Compound & Space group & Case & Theory & Remark & Result \\
\hline
wurtzite gallium mononitride & - & Ag_Ga center, q = 0, S = 1, approx. Cs point group & HSE06 & - & total silver spin population 0.46 electrons; total gallium spin population 0.00 electrons; total nitrogen spin population 1.55 electrons \\
S at the Σ9 (114)[1-10] symmetric tilt grain boundary in bcc W & - & substituting on the most compressed W site, one solute atom per 0.85 nm² & r2SCAN & this method missed its lab check & segregation energy relative to a substitutional site in bulk W (negative = favorable segregation) -2.58 eV \\
HfSSe/HfS2 van der Waals bilayer sliding from AbC AbC to AbC BcA stacking, upper HfSSe layer with Se facing HfS2, S facing vacuum and Hf in between & - & stacking written from the bottom layer up, anion sites capitalized, lattice mismatch fully accommodated by strain & rev-vdW-DF2 & not checked against measurements; sensitive to the choice of valence shells & Eb in AbC AbC stacking 19.50 meV/Å²; sliding energy barrier from AbC AbC stacking 30.31 meV per unit cell; energy barrier per unit area for interlayer sliding away from AbC AbC stacking 2.634 meV/Å²; sliding energy barrier from AbC BcA stacking 3.20 meV per unit cell; peak interlayer shear stress out of AbC AbC stacking 497 MPa \\
a-InGaZnO4 obtained at a quenching rate of 270 K ps⁻¹ & - & In atom (bonded to 5 O; to 4 O without the defect; 3.96 Å from the defect) at an O vacancy with one H 4.6 Å away (charge +1; as H on metal; the missing O was bonded to 1 In and 3 Zn; the metals nearest to the vacant site are Zn at 1.9 Å, Zn at 2.3 Å, In at 2.6 Å, Zn at 2.9 Å and Ga at 3.2 Å) & HSE06 on r2SCAN geometries & such values missed their lab check, which had only other elements; a learned potential made the glass; includes a lasting rearrangement of the glass & indium-115 quadrupolar coupling C_Q -334 MHz \\
zinc blende gallium monoarsenide & F-43m, No. 216 & arsenic monovacancy (V_As), in the q = +3 charge state & HSE06 (partly with r2SCAN force constants) + T-matrix & not checked against measurements; the defect's scattering is probably a little low; a charged defect's resonance can depend on the cell's size; a lower structure may have been missed; this charge state may not be the stable one & f_res,min from the phonon scattering phase shifts, sharp or broad resonance 3.5 THz \\
(2×1)-reconstructed Si0.5Ge0.5(100) surface with each dimer atom terminated by one chlorine atom & - & etch step H(g) → H (on the site's neighbour Si), with the surface's Si-Si parted (the first reaction of H• near the Ge-Si back bond of (*Ge)(*Si)(*SiCl)GeCl), near the site: one Si that starts bonded to Si at 2.35, Si at 2.37, Si at 2.38 and Ge at 2.41 Å, 1.22 nm² cell & r2SCAN+rVV10 & one random arrangement of the alloy; the saddle may be that of another motion & change in zero-point energy from the adsorbed reactant to the transition state 0.01 eV; ΔE_ZPE of the transition state vs. separated reactants 0.04 eV \\
amorphous 1:2:1 indium-gallium-zinc oxide & - & In atom (bonded to 7 O at 2.13 to 2.59 Å), pristine, quenched model 5 & r2SCAN with semicore states & such values missed their lab check, which had only other elements; a learned potential made the glass; the sign means little, as η is near 1 & indium-115 quadrupolar coupling C_Q -217 MHz \\
dissociation of adsorbed HCHO to adsorbed HCO and H on Ru(0001) with 2.5 preadsorbed acetylacetonate ligands per nm² & - & 1.59 nm² cell, acac: acetylacetonate & harmonic transition-state theory on optB88-vdW//rev-vdW-DF2 & the same calculation in rev-vdW-DF2 missed its lab check on clean surfaces' barriers; an adsorbed state may be short-lived & log10(k_rev/s⁻¹) at 300 °C, per site at unit coverages 3.6 \\
isolated Ca atom dissolved in borosilicate glass (B/Si = 4/15) & - & charge +2, Fermi level at the gap centre, ⟨lowest-energy site⟩ averaged over the simulation cells & r2SCAN+rVV10 on r2SCAN geometries & not checked against measurements; the glass is a bond-switching model & solution energy relative to bulk Ca -1.86 eV; insertion energy relative to an isolated Ca atom -4.09 eV \\
monoclinic hafnium(IV) oxide & - & (Vac_O–Y_Hf) defect complex, q = -1, 3-fold coordinated O site, host O–Hf bond lengths 2.04–2.14 Å & r2SCAN & such values missed their lab check & average initial-state O 1s core-level shift (CLS, binding-energy scale) from pristine bulk for 2 atoms in the shell 3.2 Å from the defect center, lower in value of the shell's 2 environments -0.45 eV; O 1s BE shift vs. defect-free bulk in the initial-state approximation (single atom 3.2 Å from the defect centre, higher-valued of 2 environments at this distance) -0.10 eV; initial-state O 1s core-level binding energy shift relative to the pristine crystal for an atom 3.3 Å from the defect center -0.20 eV; initial-state O 1s core-level binding energy shift relative to the pristine crystal for an atom 3.4 Å from the defect center -0.06 eV; initial-state O 1s core-level binding energy shift relative to the pristine crystal for an atom 4.0 Å from the defect center -0.14 eV \\
F in-diffusion at the N-terminated ε-TaN(10-11) surface & - & 1.2 F atoms per nm², from the lowest-energy adsorption site to the lowest-energy subsurface site at depth ≤ 2.15 Å & RPBE + harmonic transition-state theory on rescaled rev-vdW-DF2 geometries and vibrations & not checked against measurements; rough, as the saddle is mainly a motion of other atoms; the saddle leads to a state with a displaced host atom & log₁₀(k/s⁻¹) at 200 °C -42.5; log₁₀(k/s⁻¹) at 300 °C -33.0; log₁₀(k/s⁻¹) at 400 °C -26.3 \\
hexagonal VN (vanadium(III) nitride) & P-6m2, No. 187 & interstitial Cl diffusion, kick-out configuration with Cl in place of N at the energy minimum, transport along the fastest axis [001], HCl/H2 atmosphere with 1 bar of each gas, hypothetical dilute solution with no compound forming & r2SCAN + harmonic transition-state theory & not checked against measurements; the lowest interstitial has a host atom off its site, which may take a high barrier to reach; in the undisturbed crystal it would dissolve less, bind to vacancies much more strongly and perhaps move faster; the small cell strains the interstitial, raising its energy; the small cell strains the saddle, raising its energy; one saddle of the network is mostly a move of host atoms, with an assumed prefactor; a lower path may have been missed & log₁₀ of the permeability Φ (atoms m⁻¹ s⁻¹) at 100 °C -181.9; log₁₀ of the permeability Φ (atoms m⁻¹ s⁻¹) at 400 °C -93.4; log₁₀ of the permeability Φ (atoms m⁻¹ s⁻¹) at 800 °C -52.1 \\